| crystal | system | method | change in the cell's outward dipole (after the step, with any gaseous product gone, from the surface before the step) [e Å] |
|---|---|---|---|
| α-cristobalite SiO2(101) with 4.9 single silanols per nm² | reaction O-SiMe(NMe2)2* + H2O → O-SiMe(NMe2)(OH)* + HNMe2 (co-reactant's ligand exchange; following O-H* + SiMe(NMe2)3 → O-SiMe(NMe2)2* + HNMe2; the grafted Si is bonded to one O of the surface), 1.63 nm² cell | r²SCAN+rVV10 | -0.23 |
| β-Si3N4(0001) terminated with 6.0 NH2 and 6.0 NH groups per nm² | reaction N-H* + ZrCp(NMe2)3 → N-Zr(NMe2)3* + CpH (first ligand exchange), cell area 1.50 nm² | r²SCAN+rVV10 | -0.10 |